Computed values

With GGA-PBEsol, we obtain for random vacancies on the Ir sublattice of IrSi (iridium monosilicide) (space group Pnma, orthorhombic) (defect-to-lattice-site ratio 6.0:100, corresponding to 12% of the iridium positions) a closest Ir···Ir contact of 2.76 Å, a smallest separation between any iridium atom and its nearest silicon neighbour of 2.29 Å and a closest Si···Si contact of 2.42 Å.